Calculated properties

At the PW91 level, LaYScTl9 (space group P3m1) (remark: doubtful: it includes the strain energy of another functional's geometry) shows a formation energy referenced to the P3̄m1 phases of La₂ScTl₉ and Y₂ScTl₉ of -0.071 meV per atom.